crystal; symmetry; system; method; remark; result
hexagonal Mg₃BN₃; -; -; DFT-r2SCAN; -; "weighted surface energy of the Wulff shape 1.39 J m⁻²; Wulff area fraction of the main facet family 49 %; flatness of the equilibrium crystal shape 1; elongation of the equilibrium crystal habit 2.09; sphericity of the Wulff shape 0.89; E_form (5 nm NP) -0.907 eV atom⁻¹"
LuO(OH); Pnma; -; DFT-r2SCAN; with most of the surface rearranged; "weighted surface energy of the Wulff shape 1.04 J m⁻²; Wulff area fraction of the main facet family 32 %; flatness of the equilibrium crystal shape 1.38; elongation of the equilibrium crystal habit 1.05; sphericity of the Wulff shape 0.91; E_form (5 nm NP) -2.724 eV atom⁻¹"
Bi₁₄Ni₁₄Y₁₆CsTe₄; Pm, No. 6; -; r2SCAN+rVV10; -; "weighted surface energy of the Wulff shape 0.48 J m⁻²; Wulff area fraction of the main facet family 74 %; flatness of the equilibrium crystal shape 4.99; E_form (5 nm NP) -0.725 eV atom⁻¹"
NaMoAs; P63/m; -; r2SCAN+rVV10; -; "weighted surface energy of the Wulff shape 0.46 J m⁻²; flatness of the equilibrium crystal shape 1; elongation of the equilibrium crystal habit 2.79; sphericity of the Wulff shape 0.81; E_form (5 nm NP) -0.251 eV atom⁻¹"
Zr₆GeTa₂O₁₈; C2/c, No. 15; -; DFT-r2SCAN; -; "weighted surface energy of the Wulff shape 0.54 J m⁻²; Wulff area fraction of the main facet family 68 %; flatness of the equilibrium crystal shape 4.31; elongation of the equilibrium crystal habit 1.09; sphericity of the Wulff shape 0.63; E_form (5 nm NP) -3.295 eV atom⁻¹"
BeRb₂SiS₄; C2/c, No. 15; -; DFT-r2SCAN; -; "weighted surface energy of the Wulff shape 0.25 J m⁻²; Wulff area fraction of the main facet family 20 %; flatness of the equilibrium crystal shape 1.45; elongation of the equilibrium crystal habit 1.06; sphericity of the Wulff shape 0.89; E_form (5 nm NP) -1.201 eV atom⁻¹"
Os₂La₄Si₂SbO₂Br; P4/nmm, No. 129; -; r2SCAN+rVV10; -; "weighted surface energy of the Wulff shape 0.62 J m⁻²; Wulff area fraction of the main facet family 71 %; flatness of the equilibrium crystal shape 4.65; elongation of the equilibrium crystal habit 1; sphericity of the Wulff shape 0.64; E_form (5 nm NP) -1.747 eV atom⁻¹"
chalcopyrite GaCuTe₂; -; face: (0 0 1); r2SCAN+rVV10; -; "weighted surface energy of the Wulff shape 0.53 J m⁻²; Wulff area fraction of the main facet family 53 %; flatness of the equilibrium crystal shape 1; elongation of the equilibrium crystal habit 1.11; sphericity of the Wulff shape 0.92; E_form (5 nm NP) -0.204 eV atom⁻¹"